1. Sc₃As₂(010) surface (Pnma, orthorhombic), 3.9 Å thick layer: MACE-MPA-0 (machine-learned potential) E_surf 1.19 J m⁻²
2. NiCu2Zn3 (P4/mmm), (110) surface, 7.6 Å film: DFT (LDA) (remark: doubtful: it includes the strain energy of another functional's geometry) E_surf 1.76 J m⁻²
3. Mg2C (Fm-3m), (111) surface, 12.5 Å film: PET-OMAD-S (machine-learned potential) E_surf 0.93 J m⁻²
4. Mg5HfAg4 (P4/mmm), (110) surface, 6.7 Å film: DFT (PBEsol) E_surf 1.06 J m⁻²
5. PdMgCa(010) surface (Pnma, orthorhombic), 8.6 Å thick layer: hybrid DFT (HSE06) (remark: doubtful: it includes the strain energy of another functional's geometry) E_surf 0.87 J m⁻²
6. NiCoFe₃Mn(110) surface (P4mm, tetragonal), 5.2 Å thick layer: MACE-MPA-0 (machine-learned potential) E_surf 2.43 J m⁻²
7. cadmium diarsenide(010) surface (Pna2₁, orthorhombic), 8.5 Å thick layer: DFT (r2SCAN) E_surf 0.71 J m⁻²
8. Ba2Sr3Ca4 (C2/m), (100) surface, 8.3 Å film: hybrid DFT (HSE06) (remark: doubtful: it includes the strain energy of another functional's geometry) E_surf 0.43 J m⁻²
9. Sn₃CdSe₄(110) surface (P4/mmm, tetragonal), 5.9 Å thick layer: DFT (PBEsol) E_surf 0.19 J m⁻²
10. AlPt₂Mn(110) surface (P4/mmm, tetragonal), 12.1 Å thick layer: PET-OMat-S (machine-learned potential) (remark: not the ground state) E_surf 1.53 J m⁻²
11. Nb3V5 (Cmmm), (100) surface, 7.8 Å film: DFT (r2SCAN) E_surf 2.48 J m⁻²
12. Si₄C(11-20) surface (R-3m, rhombohedral), 3.5 Å thick layer: DFT (PBEsol) E_surf 0.85 J m⁻²